Computed values

aqueous [CoCl5(OH)]³⁻ ion, octahedral, singlet
functional: B3LYP-D4/C-PCM with no outer waters
remark: a closed shell was kept, though an open one is lower
shortest Co–Cl bond distance: 2.334 angstrom
longest bonded Co–Cl distance: 2.371 angstrom
length of the Co–O(H) bond: 1.911 angstrom